| Compound | System | Method | Result |
|---|---|---|---|
| reactant complex of the gas-phase oxidative addition RhCp + CH3CH2I → Rh(C2H5)CpI | S = 1 | ωB97X-D3(BJ) | entropy at 298 K and 1 bar relative to the separated reactants -135.1 J/(mol K); total Hirshfeld charge on the first reactant's atoms -0.17 e; net spin population on the first reactant's atoms 1.88 |
| gas-phase MoOF4···AlH3 adduct formed prior to ligand exchange to MoH(O)F3 and AlH2F | in the singlet electronic state | ωB97X-D3(BJ) | entropy at 298 K and 1 bar relative to the separated reactants -144.2 J/(mol K); Mo-Al distance (additional bond between the two reactants) 2.82 Å; Mo-Al Mayer bond order (additional bond between the two reactants) 0.28; O-Al distance (additional bond between the two reactants) 1.87 Å; O-Al Mayer bond order (additional bond between the two reactants) 0.60; total Hirshfeld charge on the first reactant's atoms -0.05 e |
| intermediate in the gas-phase ligand metathesis Ga(CH3)3 + AlCl3 → Ga(CH3)2Cl + Al(CH3)Cl2 | singlet, both breaking and forming bonds present | ωB97X-D3(BJ) | entropy at 298 K and 1 bar relative to the separated reactants -172.3 J/(mol K); Ga-Al distance (additional bond between the two reactants) 2.79 Å; Ga-Al Mayer bond order (additional bond between the two reactants) 0.13; total Hirshfeld charge on the first reactant's atoms 0.18 e |
| the reactant complex of the gas-phase ligand exchange Nb(CH3)3Cl2 + AlCl3 → Nb(CH3)2Cl3 + Al(CH3)Cl2 | singlet | ωB97X-D3(BJ) | entropy at 298 K and 1 bar relative to the separated reactants -177.6 J/(mol K); Cl-Al distance (additional bond between the two reactants) 2.24 Å; Cl-Al Mayer bond order (additional bond between the two reactants) 0.69; total Hirshfeld charge on the first reactant's atoms 0.21 e |
| the reactant complex of the gas-phase reaction Ru(C2H5)Cp(CO) + Si(OH)(NH2)3 → RuH(OSi(NH2)3)(C2H5)Cp(CO) | singlet; second reactant: a molecular model of a silanol on nitride; surface modeled: silicon nitride | ωB97X-D3(BJ) | entropy at 298 K and 1 bar relative to the separated reactants -192.5 J/(mol K); Ru-N distance (additional bond between the two reactants) 2.19 Å; Ru-N Mayer bond order (additional bond between the two reactants) 0.44; total Hirshfeld charge on the first reactant's atoms -0.17 e |
| the product complex of the gas-phase abstraction TiI4 + H → TiI3 + HI | doublet | ωB97X-D3(BJ) | entropy at 298 K and 1 bar relative to the separated reactants -66.4 J/(mol K); total Hirshfeld charge on the first reactant's atoms -0.09 e; net spin population on the first reactant's atoms 1.00 |
| intermediate of the gas-phase abstraction MoO2I2 + CH3 → MoO2I + CH3I | doublet, with both the old and the new bonds | ωB97X-D3(BJ) | entropy at 298 K and 1 bar relative to the separated reactants -125.8 J/(mol K); total Hirshfeld charge on the first reactant's atoms -0.13 e; net spin population on the first reactant's atoms 0.98 |
| reactant complex of the gas-phase oxidative addition Ir(C2H4)(acac) + HCl → IrH(C2H4)(acac)Cl | singlet; acac: acetylacetonate | ωB97X-D3(BJ) | entropy at 298 K and 1 bar relative to the separated reactants -143.6 J/(mol K); total Hirshfeld charge on the first reactant's atoms -0.23 e |
| product complex (PC) for the silylation NbI5(g) + Si2H6(g) → Nb(SiH3)I4(g) + SiH3I(g) | in the singlet electronic state | ωB97X-D3(BJ) | entropy at 298 K and 1 bar relative to the separated reactants -158.3 J/(mol K); Nb-H distance (additional bond between the two reactants) 2.04 Å; Nb-H Mayer bond order (additional bond between the two reactants) 0.34; I-Si distance (additional bond between the two reactants) 3.00 Å; I-Si Mayer bond order (additional bond between the two reactants) 0.28; total Hirshfeld charge on the first reactant's atoms 0.00 e |
| gas-phase WBr5 + CH3 abstraction product complex before separation into WBr4 and CH3Br | S = 1 | ωB97X-D3(BJ) | entropy at 298 K and 1 bar relative to the separated reactants -139.8 J/(mol K); total Hirshfeld charge on the first reactant's atoms -0.12 e; net spin population on the first reactant's atoms 1.99 |
| the product complex of the gas-phase protolysis Ti(N(CH3)2)4 + NH3 → Ti(N(CH3)2)3(NH2) + HN(CH3)2 | singlet | ωB97X-D3(BJ) | entropy at 298 K and 1 bar relative to the separated reactants -160.8 J/(mol K); total Hirshfeld charge on the first reactant's atoms 0.08 e |
| pre-reactive complex for the silylation reaction IrCl3 + SiH4 → Ir(SiH3)Cl2 + HCl in the gas phase | S = 1 | ωB97X-D3(BJ) | entropy at 298 K and 1 bar relative to the separated reactants -141.3 J/(mol K); Ir-H distance (additional bond between the two reactants) 1.62 Å; Ir-H Mayer bond order (additional bond between the two reactants) 0.59; total Hirshfeld charge on the first reactant's atoms -0.10 e; net spin population on the first reactant's atoms 2.02 |